Simulation summary

When 2H-MoSe2 (P63/mmc) with 6.25% of the Se atoms replaced by Sb (2.0×10²¹ cm⁻³) (bulk layered crystal, periodic array of neutral dopants, at the undoped r2SCAN+rVV10 lattice, no spin-orbit coupling) is calculated with HSE06 on r2SCAN+rVV10 geometries (remark: this method missed its lab check), the calculated doped-minus-undoped band gap difference using the host-like band edges is -0.152 eV.

We ran LAK on r2SCAN geometries on Si-substituted BAs (F-43m, As-site dopant fraction 3.12%, dopant concentration 1.1×10²¹ cm⁻³) (periodic array of neutral dopants, at the undoped r2SCAN lattice, no spin-orbit coupling) (remark: the same calculation in HSE06 missed its lab check) and found that its calculated doped-minus-undoped band gap difference using the host-like band edges is -0.052 eV.

When C-substituted BAs (F-43m, As-site dopant fraction 6.25%, dopant concentration 2.3×10²¹ cm⁻³) (periodic array of neutral dopants, at the undoped r2SCAN lattice, no spin-orbit coupling) is calculated with r2SCAN meta-GGA (remark: the same calculation in HSE06 missed its lab check), the calculated doped-minus-undoped band gap difference using the host-like band edges is 0.004 eV.

When InSb (F-43m) with Ge on 3.12% of the In sites (4.5×10²⁰ cm⁻³) (periodic array of neutral dopants, at the undoped r2SCAN+rVV10 lattice, no spin-orbit coupling) is calculated with HSE06 on r2SCAN geometries (remark: this method missed its lab check), the calculated doped-minus-undoped band gap difference using the host-like band edges is -0.220 eV.

We ran r2SCAN meta-GGA on heavily doped AlP (F-43m) with 1.56% substitution of Al by Mg ([Mg] = 3.8×10²⁰ cm⁻³) (periodic array of neutral dopants, at the undoped r2SCAN lattice, no spin-orbit coupling) (remark: the same calculation in HSE06 missed its lab check) and found that its calculated doped-minus-undoped band gap difference using the host-like band edges is -0.042 eV.

We ran TASK on r2SCAN geometries on InGaZnO4 (R3m) with F on 1% of the O sites (4.9×10²⁰ cm⁻³) (crystal with Ga and Zn in separate layers, periodic array of neutral dopants, site beside 1 Ga and 3 Zn, at the undoped r2SCAN lattice, site symmetry 3m, no spin-orbit coupling) (remark: the same calculation in HSE06 missed its lab check; another form is close in energy, and other methods may prefer it) and found that its calculated doped-minus-undoped band gap difference using the host-like band edges is -0.019 eV.

We ran LAK on r2SCAN geometries on the P-4m2 phase of Si3Ge with gallium substituted for 0.521% of its silicon atoms (1.9×10²⁰ dopants per cm³) (ordered alloy, periodic array of neutral dopants, site beside 2 Si and 2 Ge, at the undoped r2SCAN lattice, site symmetry mm2, no spin-orbit coupling) (remark: the same calculation in HSE06 missed its lab check; another form is close in energy, and other methods may prefer it) and found that its calculated doped-minus-undoped band gap difference using the host-like band edges is -0.039 eV.

When Br:CdS in the wurtzite (P6₃mc) phase at [Br] = 1.2×10²¹ cm⁻³ (6.25% of the S sites) (periodic array of neutral dopants, at the undoped r2SCAN+rVV10 lattice, no spin-orbit coupling) is calculated with r2SCAN meta-GGA (remark: the same calculation in HSE06 missed its lab check), the calculated doped-minus-undoped band gap difference using the host-like band edges is -0.073 eV.

When rutile GeO2:Si (P42/mnm) with Si_Ge on 6.25% of Ge sites, 2.2×10²¹ cm⁻³ (periodic array of neutral dopants, at the undoped r2SCAN lattice, no spin-orbit coupling) is calculated with TASK on r2SCAN geometries (remark: the same calculation in HSE06 missed its lab check), the calculated doped-minus-undoped band gap difference using the host-like band edges is 0.012 eV.

When heavily doped GaAs (F-43m) with 3.12% substitution of Ga by B ([B] = 6.9×10²⁰ cm⁻³) (periodic array of neutral dopants, at the undoped r2SCAN lattice, no spin-orbit coupling) is calculated with HSE06 on r2SCAN geometries (remark: this method missed its lab check), the calculated doped-minus-undoped band gap difference using the host-like band edges is -0.107 eV.

When rutile GeO2 (P42/mnm) with Zr on 2.08% of the Ge sites (7.5×10²⁰ cm⁻³) (periodic array of neutral dopants, at the undoped r2SCAN lattice, no spin-orbit coupling) is calculated with LAK on r2SCAN geometries (remark: the same calculation in HSE06 missed its lab check), the calculated doped-minus-undoped band gap difference using the host-like band edges is 0.118 eV.

When heavily doped InP (F-43m) with 3.12% substitution of In by Y ([Y] = 6.1×10²⁰ cm⁻³) (periodic array of neutral dopants, at the undoped r2SCAN+rVV10 lattice, no spin-orbit coupling) is calculated with LAK on r2SCAN geometries (remark: the same calculation in HSE06 missed its lab check), the calculated doped-minus-undoped band gap difference using the host-like band edges is 0.106 eV.

We ran HSE06 on r2SCAN geometries on Cd-substituted GaSb (F-43m, Ga-site dopant fraction 6.25%, dopant concentration 1.1×10²¹ cm⁻³) (periodic array of neutral dopants, at the undoped r2SCAN+rVV10 lattice, no spin-orbit coupling) (remark: this method missed its lab check) and found that its calculated doped-minus-undoped band gap difference using the host-like band edges is -0.039 eV.

When Zr_Zn-doped Zn2SnO4 (P4122) at 6.25% site fraction, 1.5×10²¹ Zr/cm³ (periodic array of neutral dopants, site beside 6 O, at the undoped r2SCAN lattice, site symmetry 2, no spin-orbit coupling) is calculated with r2SCAN meta-GGA (remark: the same calculation in HSE06 missed its lab check; another form is close in energy, and other methods may prefer it), the calculated doped-minus-undoped band gap difference using the host-like band edges is 0.023 eV.

We ran r2SCAN meta-GGA on In-site-doped In2O3 (Ia-3) with [Pb]/([Pb] + [In]) = 1.56% (4.8×10²⁰ cm⁻³) (periodic array of neutral dopants, site beside 6 O, at the undoped r2SCAN lattice, site symmetry 2, no spin-orbit coupling) (remark: the same calculation in HSE06 missed its lab check; another form is close in energy, and other methods may prefer it) and found that its calculated doped-minus-undoped band gap difference using the host-like band edges is -0.127 eV.

We ran LAK on r2SCAN geometries on In2O3 (Ia-3) with Zr on 1.56% of the In sites (4.8×10²⁰ cm⁻³) (periodic array of neutral dopants, site beside 6 O, at the undoped r2SCAN lattice, site symmetry 2, no spin-orbit coupling) (remark: the same calculation in HSE06 missed its lab check; another form is close in energy, and other methods may prefer it) and found that its calculated doped-minus-undoped band gap difference using the host-like band edges is 0.049 eV.

When heavily doped ZnSe (F-43m) with 3.12% substitution of Se by As ([As] = 6.9×10²⁰ cm⁻³) (periodic array of neutral dopants, at the undoped r2SCAN lattice, no spin-orbit coupling) is calculated with r2SCAN meta-GGA (remark: the same calculation in HSE06 missed its lab check), the calculated doped-minus-undoped band gap difference using the host-like band edges is -0.114 eV.

When Zr-doped 2H-WSe2 (P63/mmc) with 4.17% of W sites substituted (6.7×10²⁰ cm⁻³) (bulk layered crystal, periodic array of neutral dopants, at the undoped r2SCAN+rVV10 lattice, no spin-orbit coupling) is calculated with LAK on r2SCAN+rVV10 geometries (remark: the same calculation in HSE06 missed its lab check), the calculated doped-minus-undoped band gap difference using the host-like band edges is -0.094 eV.

We ran HSE06 on r2SCAN geometries on heavily doped GaP (F-43m) with 3.12% substitution of P by Te ([Te] = 7.7×10²⁰ cm⁻³) (periodic array of neutral dopants, at the undoped r2SCAN lattice, no spin-orbit coupling) (remark: this method missed its lab check) and found that its calculated doped-minus-undoped band gap difference using the host-like band edges is -0.069 eV.

We ran LAK on r2SCAN geometries on α-Ga2O3 (R-3c) with Ta on 3.12% of the Ga sites (1.3×10²¹ cm⁻³) (periodic array of neutral dopants, at the undoped r2SCAN lattice, site symmetry 1, no spin-orbit coupling) (remark: the same calculation in HSE06 missed its lab check; another form is close in energy, and other methods may prefer it) and found that its calculated doped-minus-undoped band gap difference using the host-like band edges is 0.097 eV.

When heavily doped InSb (F-43m) with 1.56% substitution of In by Si ([Si] = 2.3×10²⁰ cm⁻³) (periodic array of neutral dopants, at the undoped r2SCAN+rVV10 lattice, no spin-orbit coupling) is calculated with r2SCAN meta-GGA (remark: the same calculation in HSE06 missed its lab check), the calculated doped-minus-undoped band gap difference using the host-like band edges is -0.071 eV.

When MgZnO2 (Pmc21) with Ta on 6.25% of the Zn sites (1.3×10²¹ cm⁻³) (ordered alloy, periodic array of neutral dopants, at the undoped r2SCAN lattice, site symmetry m, no spin-orbit coupling) is calculated with TASK on r2SCAN geometries (remark: the same calculation in HSE06 missed its lab check; another form is close in energy, and other methods may prefer it; dopant states pin the Fermi level, so the carrier count is an estimate), the calculated doped-minus-undoped band gap difference using the host-like band edges is 0.519 eV.

When Mg-substituted AlP (F-43m, Al-site dopant fraction 6.25%, dopant concentration 1.5×10²¹ cm⁻³) (periodic array of neutral dopants, at the undoped r2SCAN lattice, no spin-orbit coupling) is calculated with LAK on r2SCAN geometries (remark: the same calculation in HSE06 missed its lab check), the calculated doped-minus-undoped band gap difference using the host-like band edges is -0.038 eV.

When R-3c α-Ga2O3 with 1.56% Hf_Ga (Hf concentration 6.5×10²⁰ cm⁻³) (periodic array of neutral dopants, at the undoped r2SCAN lattice, no spin-orbit coupling) is calculated with TASK on r2SCAN geometries (remark: the same calculation in HSE06 missed its lab check), the calculated doped-minus-undoped band gap difference using the host-like band edges is 0.040 eV.

We ran HSE06 on r2SCAN geometries on heavily doped GaAs (F-43m) with 3.12% substitution of Ga by Sc ([Sc] = 6.9×10²⁰ cm⁻³) (periodic array of neutral dopants, at the undoped r2SCAN lattice, no spin-orbit coupling) (remark: this method missed its lab check) and found that its calculated doped-minus-undoped band gap difference using the host-like band edges is 0.117 eV.

When heavily doped InP (F-43m) with 3.12% substitution of P by N ([N] = 6.1×10²⁰ cm⁻³) (periodic array of neutral dopants, at the undoped r2SCAN+rVV10 lattice, no spin-orbit coupling) is calculated with HSE06 on r2SCAN geometries (remark: this method missed its lab check), the calculated doped-minus-undoped band gap difference using the host-like band edges is -0.355 eV.

When CdTe (F-43m) with Cl on 1.56% of the Te sites (2.3×10²⁰ cm⁻³) (periodic array of neutral dopants, at the undoped r2SCAN+rVV10 lattice, no spin-orbit coupling) is calculated with r2SCAN meta-GGA (remark: the same calculation in HSE06 missed its lab check), the calculated doped-minus-undoped band gap difference using the host-like band edges is -0.057 eV.

We ran TASK on r2SCAN geometries on the P-4m2 phase of InAlP2 with tin substituted for 3.12% of its aluminum atoms (3.4×10²⁰ dopants per cm³) (ordered alloy, periodic array of neutral dopants, at the undoped r2SCAN lattice, no spin-orbit coupling) (remark: not checked against measurements; other states lie between the host-like edges; the band edge that is followed isn't the host's outermost in this method) and found that its calculated doped-minus-undoped band gap difference using the host-like band edges is -0.008 eV.

When the P-4m2 phase of GaAlAs2 with tellurium substituted for 3.12% of its arsenic atoms (6.8×10²⁰ dopants per cm³) (ordered alloy, periodic array of neutral dopants, at the undoped r2SCAN lattice, no spin-orbit coupling) is calculated with TASK on r2SCAN geometries (remark: the same calculation in HSE06 missed its lab check), the calculated doped-minus-undoped band gap difference using the host-like band edges is -0.006 eV.

When As-substituted beta-Ga2O3 (C2/m, Ga-site fraction 1.67%, dopant concentration 6.3×10²⁰ cm⁻³) (periodic array of neutral dopants, site beside 6 O, at the undoped r2SCAN lattice, site symmetry m, no spin-orbit coupling) is calculated with TASK on r2SCAN geometries (remark: not checked against measurements; another form is close in energy, and other methods may prefer it; other states lie between the host-like edges), the calculated doped-minus-undoped band gap difference using the host-like band edges is 0.149 eV.

We ran r2SCAN meta-GGA on heavily manganese-doped β-Ga2O3 (C2/m) with dopants occupying 8.33% of the gallium sites (3.2×10²¹ atoms/cm³) (periodic array of neutral dopants, site beside 6 O, at the undoped r2SCAN lattice, site symmetry m, no spin-orbit coupling) (remark: not checked against measurements; another form is close in energy, and other methods may prefer it; other states lie between the host-like edges) and found that its calculated doped-minus-undoped band gap difference using the host-like band edges is 0.202 eV.

We ran LAK on r2SCAN geometries on heavily boron-doped GaN (P63mc, 6.25% of the gallium replaced, 2.7×10²¹ dopant atoms/cm³) (periodic array of neutral dopants, at the undoped r2SCAN lattice, no spin-orbit coupling) (remark: the same calculation in HSE06 missed its lab check) and found that its calculated doped-minus-undoped band gap difference using the host-like band edges is -0.176 eV.